Simulation summary

According to HSE06, ordered ZnGa0.5Al0.5 (No. 12) (+1.2% biaxial strain in the (001) plane) (remark: doubtful) has a ΔE vs. the undeformed cell of 2.514 meV atom⁻¹.